Relaxed structures from a DFT study of S on Si's site next to Sb on Si's site in Si (Fd-3m)

They can include metastable forms and reference structures, such as a clean host or a free molecule. Learned potentials proposed many of the starting structures, and made any amorphous part.

A periodic cell (SSbSi254, charge +1), relaxed in HSE06:
256
Lattice="-10.8781 10.8781 10.8781 10.8781 -10.8781 10.8781 10.8781 10.8781 -10.8781" pbc="T T T"
Si 10.877 10.875 -10.872
Si 9.516 9.516 -9.515
Si 8.159 10.877 -8.156
Si 14.953 6.799 -6.802
Si 6.798 9.519 -6.798
Si 12.234 9.514 -6.8
Si 8.155 8.159 -5.441
Si 13.593 8.156 -5.442
Si 5.446 10.879 -5.432
Si 5.444 16.305 -5.429
Si 6.8 6.8 -4.081
Si 12.235 6.793 -4.085
Si 4.081 9.522 -4.077
Si 9.514 9.519 -4.083
Si 6.809 12.238 -4.067
Si 4.078 14.954 -4.076
Si 4.083 4.128 -4.03
Si 5.434 2.721 -2.717
Si 8.155 5.436 -2.722
Si 13.594 5.409 -2.749
Si 2.712 5.47 -2.689
Si 5.439 8.16 -2.72
Si 10.868 8.153 -2.732
Si 2.72 10.881 -2.72
Si 8.174 10.877 -2.702
Si 5.438 13.596 -2.716
Si 4.081 1.362 -1.354
Si 14.953 1.357 -1.359
Si 6.8 4.077 -1.359
Si 12.235 4.073 -1.366
Si 17.684 4.065 -1.367
Si 14.984 6.745 -1.414
Si 9.516 6.796 -1.363
Si 1.362 9.522 -1.359
Si 6.798 9.52 -1.359
Si 12.245 9.498 -1.38
Si 4.078 12.239 -1.359
Si 6.798 14.955 -1.361
Si 1.357 20.394 -1.354
Si 20.392 1.357 -1.348
Si 1.362 4.083 -1.348
Si 4.083 6.817 -1.342
Si 13.58 8.055 -0.104
Si 5.439 0 0.003
Si 16.307 0.001 0.01
Si 2.722 2.72 0.006
Si 8.155 2.717 0.001
Si 13.593 2.716 -0.002
Si 19.038 2.715 0.007
Si 0.004 5.438 0.007
Si 5.439 5.438 0.001
Si 10.868 5.427 -0.006
Si 16.326 5.416 -0.009
Si 2.718 8.168 0.01
Si 8.153 8.153 -0.005
Si 10.904 10.838 0.024
Si 0.003 10.882 -0.003
Si 5.436 10.878 0
Si 2.718 13.605 -0.007
Si 0.002 16.32 0.001
Si 5.438 16.316 -0.001
Si 12.245 6.779 1.339
Si 4.074 -1.355 1.36
Si 9.516 -1.356 1.357
Si 14.953 -1.359 1.364
Si 1.365 1.354 1.361
Si 6.798 1.36 1.361
Si 12.234 1.359 1.356
Si 17.676 1.357 1.364
Si -1.341 4.06 1.362
Si 4.081 4.081 1.363
Si 9.515 4.076 1.361
Si 14.961 4.069 1.356
Si 1.362 6.799 1.364
Si 6.798 6.799 1.362
Si -1.35 9.514 1.356
Si 4.078 9.523 1.364
Si 9.496 9.521 1.363
Si 1.36 12.242 1.356
Si 6.792 12.24 1.358
Si -1.357 14.961 1.361
Si 4.076 14.959 1.357
Si 1.359 17.678 1.361
Si 5.429 -2.71 2.721
Si 10.877 -2.714 2.717
Si 16.317 -2.717 2.719
Si 2.72 -0.001 2.722
Si 8.159 0.003 2.718
Si 13.598 0.003 2.719
Si 0.011 2.708 2.723
Si 5.446 2.727 2.721
Si 10.879 2.72 2.717
Si 16.319 2.716 2.723
Si -2.691 5.41 2.723
Si 2.72 5.439 2.722
Si 13.604 5.432 2.713
Si 8.174 5.456 2.719
Si 0.003 8.156 2.723
Si 5.436 8.158 2.719
Si 10.904 8.183 2.68
Si -2.713 10.872 2.713
Si 2.716 10.877 2.719
Si 8.144 10.885 2.727
Si -0.001 13.597 2.717
Si 5.433 13.598 2.717
Si 2.717 16.317 2.718
Si -0.008 19.029 2.721
Si 9.514 -4.068 4.076
Si 14.959 -4.073 4.082
Si 6.798 -1.356 4.077
Si 12.243 -1.358 4.073
Si -1.358 1.357 4.081
Si 4.083 1.364 4.078
Si 9.521 1.361 4.077
Si 14.961 1.359 4.083
Si -4.074 4.073 4.081
Si 1.362 4.077 4.081
Si 6.809 4.091 4.08
Si 12.242 4.078 4.075
Si -1.354 6.793 4.081
Si 4.078 6.8 4.08
Si 9.544 6.825 4.082
Si -4.06 9.498 4.072
Si 1.36 9.514 4.083
Si 6.792 9.516 4.082
Si -1.359 12.234 4.075
Si 4.077 12.232 4.073
Si 9.491 12.249 4.091
Si 1.358 14.955 4.077
Si 6.787 14.962 4.076
Si -1.372 17.666 4.08
Si 12.144 9.539 4.173
Si 10.868 -5.42 5.449
Si 16.313 -5.437 5.441
Si 8.16 -2.713 5.435
Si 13.6 -2.714 5.44
Si 0.001 -0.003 5.44
Si 5.441 0.004 5.436
Si 10.889 0.003 5.427
Si -2.715 2.715 5.445
Si 2.722 2.718 5.44
Si 8.163 2.725 5.435
Si 13.6 2.72 5.438
Si 0.004 5.434 5.445
Si 5.438 5.442 5.437
Si 10.885 5.444 5.432
Si -2.708 8.153 5.449
Si 2.718 8.151 5.446
Si 8.156 8.163 5.441
Si -0.001 10.875 5.438
Si 5.433 10.875 5.44
Si -2.725 13.59 5.432
Si 2.716 13.586 5.427
Si 8.139 13.607 5.449
Si -0.006 16.312 5.435
Si 5.432 16.316 5.435
Si 10.801 10.901 5.516
Si 9.516 -6.797 6.8
Si 6.806 -4.087 6.784
Si 12.241 -4.068 6.803
Si 4.083 -1.364 6.789
Si 9.537 -1.358 6.78
Si 1.363 1.356 6.798
Si 6.804 1.362 6.793
Si 12.24 1.361 6.796
Si -1.357 4.076 6.805
Si 4.078 4.083 6.795
Si 9.522 4.085 6.795
Si -4.077 6.796 6.801
Si 1.359 6.788 6.811
Si 6.798 6.797 6.797
Si 12.235 6.825 6.773
Si -6.802 9.521 6.821
Si -1.357 9.519 6.802
Si 4.076 9.516 6.801
Si 9.469 9.514 6.848
Si -4.106 12.24 6.773
Si 1.358 12.235 6.796
Si 6.787 12.235 6.803
Si 4.077 14.938 6.78
Si -1.366 14.954 6.795
Si 5.448 -2.729 8.136
Si 8.188 0.003 8.129
Si 5.444 2.73 8.146
Si 13.598 5.456 8.143
Si -2.737 10.877 8.143
Si 10.868 -8.149 8.178
Si 8.159 -5.44 8.158
Si 10.882 -2.713 8.157
Si 2.726 -0.006 8.152
Si 0.007 2.712 8.163
Si 10.882 2.725 8.153
Si -2.717 5.436 8.162
Si 2.72 5.423 8.176
Si 8.161 5.442 8.156
Si -5.434 8.153 8.164
Si 0.002 8.159 8.162
Si 5.438 8.158 8.158
Si 10.876 8.163 8.161
Si -8.166 10.885 8.172
Si 2.717 10.877 8.158
Si 8.127 10.885 8.189
Si -0.006 13.593 8.153
Si 5.432 13.593 8.157
Si 9.532 -4.087 9.511
Si 6.853 -1.387 9.464
Si -1.334 1.362 9.544
Si 4.099 1.352 9.498
Si 9.524 1.362 9.513
Si 1.357 4.053 9.545
Si 6.802 4.081 9.515
Si 12.237 4.091 9.508
Si -6.801 6.799 9.519
Si -1.358 6.8 9.517
Si 4.077 6.799 9.519
Si 9.52 6.797 9.519
Si -4.08 9.52 9.519
Si 1.359 9.519 9.519
Si 6.781 9.514 9.536
Si -1.372 12.238 9.508
Si 5.543 0.017 10.774
Si 8.181 -2.729 10.869
Si -2.722 2.721 10.882
Si 2.759 2.693 10.903
Si 8.171 2.73 10.872
Si -0.002 5.441 10.882
Si 5.444 5.444 10.873
Si -8.159 8.158 10.881
Si -2.719 8.16 10.878
Si 2.719 8.161 10.878
Si 8.159 8.158 10.879
Si -0.008 10.879 10.871
Si 6.852 -4.133 12.211
Si 6.819 1.352 12.218
Si -1.409 4.128 12.234
Si 4.076 4.101 12.241
Si -4.098 6.817 12.234
Si 1.357 6.805 12.236
Si 6.798 6.799 12.24
Sb 3.993 -1.274 12.324
Si 1.266 1.453 12.259
Si 5.542 -2.823 13.615
Si 5.414 2.693 13.558
Si -0.077 2.796 13.621
Si 8.141 5.423 13.597
Si -2.751 5.47 13.605
Si 2.712 5.453 13.605
S 2.122 0.597 14.195
Si 4.099 -4.099 14.95
Si 1.348 4.106 14.969
Si 6.772 4.053 14.96
Si 4.058 1.453 15.051
Si 2.759 -2.695 16.291
Si 5.414 -0.04 16.291
Si 2.696 2.796 16.394
Si 1.348 1.371 17.704

A periodic cell (SSbSi254, charge +1), relaxed in DD-r2SCAN (8.5% exact exchange):
256
Lattice="-10.8755 10.8755 10.8755 10.8755 -10.8755 10.8755 10.8755 10.8755 -10.8755" pbc="T T T"
Si 10.874 10.873 -10.87
Si 9.514 9.513 -9.513
Si 8.157 10.874 -8.154
Si 6.796 9.517 -6.796
Si 12.23 9.512 -6.798
Si 8.153 8.157 -5.44
Si 13.59 8.154 -5.441
Si 5.445 10.876 -5.431
Si 10.876 10.873 -5.437
Si 5.443 16.301 -5.428
Si 6.799 6.798 -4.08
Si 12.232 6.791 -4.084
Si 4.08 9.519 -4.076
Si 9.512 9.516 -4.082
Si 6.807 12.235 -4.066
Si 4.077 14.95 -4.075
Si 4.083 4.128 -4.029
Si 5.433 2.721 -2.716
Si 8.153 5.435 -2.722
Si 13.591 5.407 -2.75
Si 2.711 5.469 -2.688
Si 5.438 8.158 -2.719
Si 10.865 8.151 -2.731
Si 2.72 10.878 -2.719
Si 8.172 10.874 -2.702
Si 5.437 13.592 -2.716
Si 4.08 1.362 -1.353
Si 6.798 4.076 -1.358
Si 12.232 4.072 -1.366
Si 17.68 4.064 -1.367
Si 14.98 6.741 -1.415
Si 9.514 6.794 -1.362
Si 1.362 9.52 -1.359
Si 6.797 9.518 -1.359
Si 12.241 9.496 -1.38
Si 4.077 12.236 -1.358
Si 6.796 14.952 -1.361
Si 1.356 20.39 -1.353
Si 20.386 1.356 -1.347
Si 1.362 4.083 -1.347
Si 4.082 6.815 -1.341
Si 13.574 8.049 -0.108
Si 5.437 0 0.003
Si 16.303 0.001 0.01
Si 2.721 2.719 0.006
Si 8.153 2.717 0.001
Si 13.59 2.715 -0.003
Si 19.033 2.714 0.007
Si 0.004 5.436 0.007
Si 5.438 5.437 0.001
Si 10.865 5.425 -0.006
Si 16.322 5.415 -0.01
Si 2.717 8.166 0.01
Si 8.152 8.152 -0.005
Si 10.902 10.838 0.025
Si 0.003 10.879 -0.003
Si 5.435 10.875 0
Si 2.717 13.601 -0.007
Si 0.001 16.316 0.001
Si 5.436 16.313 -0.001
Si 12.241 6.777 1.34
Si 4.073 -1.355 1.36
Si 9.514 -1.356 1.357
Si 14.949 -1.359 1.364
Si 1.365 1.353 1.361
Si 6.796 1.36 1.36
Si 12.23 1.358 1.356
Si 17.671 1.356 1.364
Si -1.34 4.058 1.362
Si 4.08 4.08 1.363
Si 9.512 4.074 1.36
Si 14.958 4.068 1.355
Si 1.362 6.798 1.364
Si 6.797 6.798 1.361
Si -1.35 9.512 1.355
Si 4.077 9.52 1.364
Si 9.495 9.519 1.363
Si 1.36 12.239 1.356
Si 6.791 12.237 1.358
Si -1.356 14.957 1.36
Si 4.074 14.956 1.357
Si 1.358 17.673 1.36
Si 5.427 -2.709 2.72
Si 10.874 -2.713 2.716
Si 16.313 -2.717 2.719
Si 2.719 -0.001 2.722
Si 8.157 0.003 2.718
Si 13.595 0.003 2.718
Si 0.012 2.706 2.723
Si 5.445 2.726 2.72
Si 10.876 2.719 2.716
Si 16.315 2.715 2.723
Si -2.688 5.407 2.722
Si 2.72 5.437 2.722
Si 13.6 5.431 2.712
Si 8.171 5.455 2.718
Si 0.003 8.154 2.723
Si 5.435 8.156 2.719
Si 10.902 8.182 2.681
Si -2.713 10.869 2.712
Si 2.716 10.874 2.718
Si 8.142 10.882 2.726
Si -0.001 13.593 2.716
Si 5.431 13.595 2.716
Si 2.716 16.313 2.718
Si -0.008 19.025 2.72
Si 9.511 -4.067 4.075
Si 14.955 -4.072 4.081
Si 6.796 -1.356 4.075
Si 12.241 -1.358 4.072
Si -1.357 1.356 4.08
Si 4.082 1.363 4.077
Si 9.518 1.361 4.076
Si 14.957 1.358 4.082
Si -4.073 4.072 4.08
Si 1.362 4.075 4.08
Si 6.807 4.09 4.079
Si 12.238 4.077 4.074
Si -1.354 6.791 4.08
Si 4.077 6.798 4.079
Si 9.541 6.823 4.081
Si -4.059 9.496 4.072
Si 1.36 9.512 4.082
Si 6.791 9.514 4.081
Si -1.359 12.231 4.074
Si 4.076 12.229 4.072
Si 9.486 12.247 4.091
Si 1.357 14.951 4.076
Si 6.785 14.958 4.075
Si -1.372 17.662 4.079
Si 4.074 17.673 4.075
Si 12.138 9.538 4.175
Si 10.864 -5.417 5.448
Si 16.309 -5.435 5.44
Si 8.157 -2.712 5.433
Si 13.597 -2.713 5.438
Si 5.44 0.004 5.434
Si 10.887 0.003 5.425
Si -2.714 2.714 5.443
Si 2.721 2.718 5.438
Si 8.161 2.724 5.433
Si 13.596 2.719 5.437
Si 0.004 5.432 5.443
Si 5.437 5.441 5.436
Si 10.882 5.442 5.43
Si 2.717 8.149 5.445
Si -2.707 8.151 5.448
Si 8.153 8.16 5.44
Si -0.001 10.873 5.437
Si 5.431 10.873 5.438
Si -2.724 13.587 5.43
Si 2.715 13.582 5.425
Si 8.135 13.605 5.448
Si -0.006 16.308 5.433
Si 5.43 16.312 5.433
Si 10.796 10.9 5.517
Si 9.513 -6.795 6.799
Si 6.804 -4.086 6.783
Si 12.238 -4.067 6.802
Si 4.082 -1.364 6.787
Si 9.536 -1.358 6.777
Si 1.363 1.355 6.797
Si 6.803 1.361 6.791
Si 12.237 1.361 6.795
Si -1.356 4.075 6.803
Si 4.077 4.082 6.794
Si 9.519 4.084 6.794
Si -4.076 6.794 6.799
Si 1.359 6.787 6.809
Si 6.796 6.795 6.796
Si 12.232 6.823 6.772
Si -6.801 9.519 6.818
Si -1.356 9.516 6.801
Si 4.074 9.513 6.799
Si 9.466 9.511 6.847
Si -4.104 12.237 6.772
Si 1.357 12.232 6.795
Si 6.785 12.232 6.802
Si 4.076 14.934 6.777
Si -1.366 14.95 6.794
Si 5.447 -2.729 8.134
Si 8.187 0.003 8.126
Si 5.443 2.729 8.144
Si 13.595 5.455 8.141
Si -2.737 10.874 8.141
Si 10.864 -8.146 8.178
Si 8.156 -5.438 8.157
Si 10.879 -2.712 8.156
Si 2.725 -0.007 8.15
Si 0.007 2.711 8.162
Si 10.879 2.724 8.151
Si -2.717 5.435 8.16
Si 2.719 5.422 8.174
Si 8.159 5.441 8.154
Si -5.433 8.152 8.161
Si 0.001 8.157 8.16
Si 5.436 8.156 8.156
Si 10.873 8.16 8.16
Si -8.164 10.882 8.17
Si 2.716 10.874 8.156
Si 8.125 10.882 8.188
Si -0.006 13.59 8.151
Si 5.43 13.59 8.156
Si 9.53 -4.086 9.509
Si 6.853 -1.386 9.46
Si -1.335 1.362 9.542
Si 4.098 1.352 9.496
Si 9.522 1.361 9.51
Si 1.356 4.053 9.542
Si 6.8 4.08 9.513
Si 12.234 4.09 9.506
Si -6.8 6.798 9.516
Si -1.358 6.798 9.514
Si 4.076 6.797 9.517
Si 9.517 6.795 9.517
Si -4.08 9.518 9.516
Si 1.358 9.517 9.517
Si 6.779 9.512 9.534
Si -1.372 12.235 9.506
Si 4.074 12.232 9.517
Si 5.545 0.019 10.768
Si 8.179 -2.729 10.866
Si -2.722 2.721 10.88
Si 2.756 2.692 10.901
Si 8.169 2.729 10.87
Si -0.002 5.44 10.88
Si 5.442 5.442 10.871
Si -8.157 8.156 10.878
Si -2.719 8.158 10.875
Si 2.719 8.159 10.876
Si 8.156 8.156 10.877
Si -0.008 10.876 10.868
Si 6.853 -4.134 12.209
Si 6.817 1.352 12.215
Si -1.41 4.128 12.23
Si 4.074 4.099 12.238
Si -4.097 6.815 12.231
Si 1.356 6.803 12.233
Si 6.796 6.797 12.237
Sb 4.002 -1.284 12.31
Si 1.263 1.456 12.257
Si 5.545 -2.827 13.614
Si 5.412 2.692 13.557
Si -0.08 2.798 13.619
Si 8.139 5.422 13.594
Si -2.75 5.469 13.601
Si 2.711 5.451 13.601
S 2.135 0.583 14.178
Si 4.098 -4.099 14.947
Si 1.346 4.107 14.966
Si 6.771 4.053 14.956
Si 4.056 1.456 15.05
Si 2.756 -2.694 16.286
Si 5.412 -0.038 16.286
Si 2.694 2.798 16.392
Si 1.346 1.372 17.702

A periodic cell (SSbSi254, charge +1), relaxed in r2SCAN:
256
Lattice="-10.8885 10.8885 10.8885 10.8885 -10.8885 10.8885 10.8885 10.8885 -10.8885" pbc="T T T"
Si 10.887 10.886 -10.883
Si 9.525 9.525 -9.524
Si 8.166 10.887 -8.164
Si 6.804 9.528 -6.805
Si 12.245 9.523 -6.806
Si 8.163 8.167 -5.446
Si 13.606 8.164 -5.448
Si 5.451 10.889 -5.437
Si 10.889 10.886 -5.444
Si 5.45 16.32 -5.434
Si 6.807 6.806 -4.085
Si 12.247 6.799 -4.089
Si 4.085 9.531 -4.081
Si 9.523 9.528 -4.087
Si 6.815 12.25 -4.071
Si 4.082 14.967 -4.08
Si 4.088 4.133 -4.034
Si 13.607 5.413 -2.753
Si 5.44 2.724 -2.719
Si 8.163 5.441 -2.725
Si 2.714 5.475 -2.691
Si 5.445 8.167 -2.722
Si 10.878 8.16 -2.735
Si 2.723 10.891 -2.723
Si 8.181 10.887 -2.705
Si 5.443 13.608 -2.719
Si 4.085 1.363 -1.355
Si 6.807 4.081 -1.36
Si 12.247 4.077 -1.367
Si 17.7 4.069 -1.368
Si 9.525 6.802 -1.364
Si 14.997 6.75 -1.416
Si 1.363 9.531 -1.36
Si 6.805 9.529 -1.36
Si 12.255 9.507 -1.382
Si 4.082 12.25 -1.36
Si 6.804 14.97 -1.363
Si 1.358 20.414 -1.355
Si 20.41 1.358 -1.349
Si 1.363 4.088 -1.349
Si 4.087 6.823 -1.343
Si 13.589 8.059 -0.107
Si 5.444 -0.001 0.003
Si 16.323 0.001 0.01
Si 2.724 2.723 0.006
Si 8.163 2.72 0.001
Si 13.606 2.719 -0.003
Si 19.055 2.718 0.007
Si 0.004 5.443 0.007
Si 5.445 5.444 0.001
Si 10.878 5.431 -0.006
Si 16.342 5.422 -0.009
Si 2.721 8.176 0.01
Si 8.162 8.161 -0.005
Si 0.003 10.892 -0.002
Si 5.441 10.888 0
Si 10.914 10.851 0.024
Si 2.721 13.618 -0.007
Si 0.002 16.336 0.001
Si 5.442 16.332 -0.001
Si 12.255 6.784 1.341
Si 4.078 -1.357 1.361
Si 9.525 -1.358 1.359
Si 14.967 -1.361 1.365
Si 1.367 1.355 1.363
Si 6.804 1.361 1.362
Si 12.245 1.36 1.357
Si 17.692 1.358 1.365
Si -1.342 4.063 1.363
Si 4.085 4.085 1.364
Si 9.523 4.079 1.362
Si 14.975 4.073 1.357
Si 1.363 6.806 1.365
Si 6.805 6.806 1.363
Si -1.352 9.523 1.357
Si 4.082 9.531 1.365
Si 9.507 9.531 1.365
Si 1.361 12.253 1.357
Si 6.799 12.252 1.359
Si -1.358 14.975 1.362
Si 4.079 14.973 1.359
Si 1.36 17.695 1.362
Si 5.434 -2.713 2.723
Si 10.887 -2.717 2.72
Si 16.332 -2.72 2.722
Si 2.723 -0.001 2.725
Si 8.166 0.002 2.721
Si 13.611 0.002 2.721
Si 0.012 2.71 2.726
Si 5.451 2.729 2.723
Si 10.889 2.723 2.72
Si 16.335 2.719 2.726
Si -2.692 5.413 2.725
Si 2.723 5.444 2.725
Si 13.617 5.437 2.716
Si 8.181 5.461 2.721
Si 0.003 8.164 2.726
Si 5.441 8.166 2.722
Si 10.914 8.19 2.685
Si -2.716 10.882 2.716
Si 2.719 10.887 2.721
Si 8.152 10.895 2.729
Si -0.001 13.609 2.72
Si 5.438 13.611 2.72
Si 2.719 16.332 2.721
Si -0.008 19.047 2.723
Si 9.522 -4.071 4.08
Si 14.973 -4.077 4.086
Si 6.804 -1.357 4.08
Si 12.255 -1.36 4.077
Si -1.359 1.358 4.085
Si 4.086 1.365 4.082
Si 9.53 1.363 4.08
Si 14.975 1.36 4.087
Si -4.078 4.077 4.085
Si 1.363 4.08 4.085
Si 6.815 4.095 4.084
Si 12.253 4.082 4.079
Si -1.355 6.799 4.085
Si 4.082 6.806 4.084
Si 9.551 6.83 4.086
Si -4.063 9.507 4.077
Si 1.361 9.523 4.087
Si 6.799 9.525 4.086
Si -1.361 12.245 4.079
Si 4.081 12.243 4.077
Si 9.497 12.261 4.095
Si 1.359 14.969 4.08
Si 6.793 14.976 4.08
Si -1.373 17.683 4.084
Si 4.079 17.694 4.08
Si 12.152 9.547 4.181
Si 16.328 -5.441 5.446
Si 8.167 -2.715 5.44
Si 13.613 -2.716 5.445
Si 5.446 0.004 5.441
Si 10.9 0.003 5.432
Si -2.717 2.718 5.449
Si 2.724 2.721 5.445
Si 8.171 2.727 5.44
Si 13.613 2.723 5.443
Si 0.004 5.439 5.449
Si 5.443 5.447 5.442
Si 10.895 5.449 5.437
Si 8.163 8.17 5.446
Si -0.001 10.886 5.443
Si 5.438 10.886 5.445
Si -2.727 13.603 5.437
Si 2.718 13.598 5.432
Si -0.006 16.327 5.44
Si 5.436 16.331 5.44
Si 10.877 -5.423 5.455
Si -2.71 8.16 5.455
Si 2.721 8.159 5.451
Si 10.809 10.913 5.523
Si 8.145 13.621 5.455
Si 9.525 -6.803 6.807
Si 6.812 -4.091 6.791
Si 12.252 -4.071 6.81
Si 4.087 -1.365 6.795
Si 9.547 -1.359 6.785
Si 1.364 1.357 6.805
Si 6.811 1.363 6.799
Si 12.252 1.363 6.802
Si -1.358 4.079 6.811
Si 4.082 4.087 6.801
Si 9.53 4.088 6.802
Si -4.081 6.802 6.807
Si 1.36 6.795 6.817
Si 6.804 6.803 6.803
Si 12.246 6.83 6.781
Si -6.809 9.531 6.826
Si -1.358 9.528 6.809
Si 4.079 9.525 6.807
Si 1.359 12.247 6.803
Si 6.793 12.246 6.81
Si -4.109 12.252 6.781
Si -1.367 14.968 6.802
Si 4.08 14.952 6.786
Si 9.478 9.522 6.855
Si 5.453 -2.732 8.144
Si 8.197 0.003 8.136
Si 10.877 -8.156 8.188
Si 8.166 -5.445 8.166
Si 10.892 -2.715 8.165
Si 2.728 -0.007 8.16
Si 0.007 2.715 8.171
Si 5.45 2.732 8.154
Si 10.892 2.727 8.161
Si -2.72 5.441 8.169
Si 2.723 5.429 8.183
Si 8.169 5.447 8.164
Si 13.611 5.461 8.151
Si -5.44 8.161 8.171
Si 0.002 8.167 8.17
Si 5.442 8.165 8.166
Si 10.886 8.17 8.169
Si -8.174 10.895 8.18
Si -2.739 10.887 8.151
Si 2.719 10.887 8.166
Si 8.135 10.895 8.197
Si -0.006 13.606 8.161
Si 5.436 13.606 8.165
Si 9.541 -4.091 9.52
Si 6.86 -1.387 9.472
Si 4.103 1.355 9.506
Si 9.533 1.363 9.521
Si 6.808 4.085 9.524
Si 12.249 4.095 9.517
Si -6.808 6.806 9.527
Si -1.36 6.806 9.526
Si 4.081 6.805 9.528
Si 9.529 6.803 9.528
Si -4.085 9.529 9.527
Si 1.36 9.528 9.528
Si 6.787 9.523 9.545
Si -1.373 12.25 9.517
Si 4.079 12.246 9.528
Si -1.337 1.364 9.552
Si 1.358 4.058 9.552
Si 5.552 0.021 10.781
Si 8.188 -2.732 10.879
Si -2.726 2.724 10.892
Si 2.759 2.695 10.912
Si 8.179 2.732 10.883
Si -0.002 5.447 10.893
Si 5.449 5.448 10.884
Si -8.167 8.166 10.891
Si -2.722 8.167 10.888
Si 2.722 8.169 10.888
Si 8.166 8.165 10.89
Si -0.008 10.889 10.881
Si 6.86 -4.139 12.224
Si 6.826 1.355 12.23
Si -1.411 4.132 12.245
Si -4.102 6.823 12.246
Si 1.358 6.811 12.248
Sb 4.003 -1.281 12.33
Si 1.263 1.458 12.269
Si 4.079 4.103 12.253
Si 6.804 6.805 12.251
Si 5.552 -2.83 13.632
Si 5.42 2.695 13.573
Si -0.079 2.801 13.635
Si 8.149 5.429 13.609
Si -2.754 5.475 13.618
Si 2.715 5.458 13.618
S 2.136 0.585 14.196
Si 4.103 -4.104 14.965
Si 1.348 4.113 14.984
Si 6.78 4.058 14.975
Si 4.063 1.459 15.07
Si 2.759 -2.698 16.306
Si 5.42 -0.038 16.306
Si 2.697 2.801 16.412
Si 1.348 1.373 17.723
